Calculated properties

## tetragonal La5Ag2Zn [I4/mcm, No. 140]
DFT-r2SCAN results
plasma frequency: 2.29 eV
root-mean-square Fermi velocity: 2.21 ×10⁵ m/s
ρ·λ: 22.8 ×10⁻¹⁶ Ω m²
lowest Drude plasma frequency: 2.22 eV
Drude plasma energy (maximum over directions): 2.42 eV
ρ × λ (best axis): 21.5 ×10⁻¹⁶ Ω m²

## trigonal Ca2In6Sn [P-3m1, No. 164]
DFT-r2SCAN results
plasma frequency: 4.83 eV
root-mean-square Fermi velocity: 7.83 ×10⁵ m/s
ρ·λ: 17.6 ×10⁻¹⁶ Ω m²
lowest Drude plasma frequency: 3.94 eV
Drude plasma energy (maximum over directions): 5.22 eV
ρ × λ (best axis): 15.3 ×10⁻¹⁶ Ω m²

## 4H-BaCrO3 [P63/mmc]
r2SCAN+U results
plasma frequency: 1.40 eV
root-mean-square Fermi velocity: 1.26 ×10⁵ m/s
ρ·λ: 35.3 ×10⁻¹⁶ Ω m²
lowest Drude plasma frequency: 1.22 eV
Drude plasma energy (maximum over directions): 1.71 eV
ρ × λ (best axis): 27.5 ×10⁻¹⁶ Ω m²

## monoclinic Ba2Zn3In2 [C2/m, No. 12]
DFT-r2SCAN results
plasma frequency: 2.92 eV
root-mean-square Fermi velocity: 3.54 ×10⁵ m/s
ρ·λ: 23.3 ×10⁻¹⁶ Ω m²
lowest Drude plasma frequency: 1.89 eV
Drude plasma energy (maximum over directions): 4.03 eV
ρ × λ (best axis): 13.4 ×10⁻¹⁶ Ω m²